{"compound": "MnNiGe", "space_group": "No. 194", "system": "spins up-up-down-down", "method": "MVS", "net magnetization [μB per atom]": 0.00}
{"compound": "TiMn2Pt", "space_group": "No. 123", "system": "spins parallel", "method": "PBEsol", "net magnetization [μB per atom]": 0.99}